Computed values

cubic Ge1 Mn1 Rh1 Ti1 (F-43m) was studied in r2SCAN meta-GGA, where its elastic modulus C44 equals 117.3 GPa, its VRH Poisson's ratio equals 0.277, its isotropic aggregate VP equals 6.552 km/s, its polycrystalline transverse sound velocity equals 3.640 km/s and its Debye characteristic temperature from elastic data equals 511.9 K.
Within HSE06 hybrid DFT, the (010) surface of In2Sn5 (Immm) (11.2 Å film) is found to have a calculated energy gap of 0.0 eV.
A neutral O_i center in cubic Ni7 Zn1 (Fm-3m) (32-site supercell) was studied in PBEsol+DMFT, where its highest long-lived on-site d-electron moment in the paramagnetic (PM) phase equals 0.267 μ_B and its largest unscreened (instantaneous) d-shell local moment equals 1.036 μ_B.
Within r2SCAN meta-GGA, a neutral V_Nb center (next to 7 Nb and 1 Ta) in monoclinic Nb8 Ta3 (C2/m) (33-site supercell) is found to have an average outward movement of the atoms coordinating the defect site of -0.105 Å and a largest displacement of a host atom of 0.169 Å.
tetragonal Al3 Ru2 (I4/mmm) was studied in DFT-LDA, where its DOS near EF (about ±0.4 eV) equals 0.330 states/eV per atom.
tetragonal Al3 Co2 (I4/mmm) was studied in HSE06 hybrid DFT (remark: doubtful: it includes the strain energy of another functional's geometry), where its formation energy from the elements equals -0.5 eV atom⁻¹.
Within MEAM (force field), tetragonal Co1 V8 (I4/mmm) is found to have a bulk modulus K of 159 GPa.
Nb2Mn3Rh (P63/mmc) was studied in r2SCAN+rVV10, where its DOS near EF (about ±0.4 eV) equals 1.000 states/eV per atom.
Within DD-RSH-CAM, a neutral V_K center in monoclinic Cd1 K2 N12 (C2/m) (45-site supercell) (remark: doubtful) is found to have a total spin magnetic moment of the cell of 1 μ_B.
Within r2SCAN+D4, the (11-20) surface of Ca2AuO2Br (R-3m) (5.7 Å film) is found to have a valence band maximum below the vacuum level of 4.2 eV.
trigonal Hf1 In7 Pt12 (P3m1) (middle impurity pair) was studied in r2SCAN-L (remark: doubtful: it includes the strain energy of another functional's geometry), where its pair interaction energy E_int (negative values indicate attraction) equals -0.563 eV.
A Nb_Ta center in tetragonal Fe1 P1 Ta4 (P4/mcc) (sublattice concentration 1/16) was studied in r2SCAN meta-GGA, where its unit-cell edge length a equals 6.074 Å, its lattice parameter c equals 5.075 Å, its average distance from the dopant site to its 15 nearest neighbors equals 2.992 Å and its relative change in mean atomic volume equals 0.068 %.
Within HSE06 hybrid DFT, a neutral V_O center (next to 1 Ge) in monoclinic Cd4 Ge1 O8 Sn1 (C2/m) (28-site supercell) is found to have a largest displacement of a host atom of 0.386 Å.
A slab cut parallel to the (100) plane of Fe5 Pd2 Pt5 (approximately 12 Å thick, indexed in the ordered unit cell, with Ni on the outermost Fe sites) was studied in HSE06 hybrid DFT, where its DOS near EF (about ±0.2 eV) equals 0.403 states/eV per atom, its spin polarisation near the Fermi level equals -32.25 % and its maximum atom-resolved spin moment equals 3.625 μ_B.
tetragonal In1 La1 Sc1 (P4/nmm) was studied in PBEsol+SOC, where its mean atomic volume equals 29 Å^3/atom.
Within r2SCAN meta-GGA, tetragonal Ag1 Mg4 Sc3(110) surface (P4/mmm) (12.3 Å thick layer) is found to have a nearest-neighbor distance averaged over all atoms of 2.974 Å, a film thickness (nucleus to nucleus) of 10.17 Å and a shortest interatomic distance of 2.803 Å.
A Cu_Fe center in tetragonal Al1 Fe2 Si1 (P4/mmm) (sublattice concentration 1/16) was studied in PET-OMat-S (machine-learned potential), where its substitution energy E_sub equals 0.7 eV.
monoclinic Ag1 Li6 Ni2 (C2/m) was studied in DFT (PBEsol), where its unit-cell edge length a equals 7.304 Å, its lattice parameter b equals 4.219 Å, its lattice parameter c equals 7.851 Å, its theoretical density equals 3.664 g/cc, its nearest-neighbor distance averaged over all atoms equals 2.544 Å and its average distance from Li to its 14 nearest neighbors equals 2.776 Å.
Within MS1, a neutral As-on-Se antisite (site 3 of 4) in AgTl2AsSe4 (P1) (32-atom cell, from the pure elements) (remark: doubtful: it includes the strain energy of another functional's geometry) is found to have a formation energy E_f of 1.0 eV.
Within HSE06 hybrid DFT, a neutral La_i center in monoclinic La2 Pt3 Zn2 (P21/m) (28-site supercell) is found to have a DOS near EF (about ±0.4 eV) of 0.428 states/eV per atom.
Within DFT (PBEsol), a Zr_Ti center in hexagonal TiS (titanium(II) sulfide) (P-6m2) (sublattice concentration 1/18) is found to have a DOS near EF (about ±0.4 eV) of 0.320 states/eV per atom.
hexagonal Ga2 Pd1 Pt1 Ti2 (P-6m2) was studied in PET-MAD-S 1.6 (machine-learned potential), where its VRH shear modulus G equals 53.32 GPa, its Young's modulus E in the Hill approximation equals 142.9 GPa, its elastic modulus C11 equals 269.8 GPa, its elastic modulus C12 equals 132.0 GPa, its elastic modulus C13 equals 95.75 GPa and its elastic modulus C33 equals 187.9 GPa.
Within PET-OMat-S (machine-learned potential), tetragonal Ni2 Ti3(101) surface (P4/mmm) (8.7 Å thick layer) is found to have a surface formation energy of 2.0 J m⁻².
A neutral La vacancy (12-fold site) in La3Pt4Ge4 (Immm) (33-atom cell, from the pure elements) was studied in r2SCAN+SOC (remark: doubtful: it includes the strain energy of another functional's geometry), where its formation energy E_f equals 4.8 eV.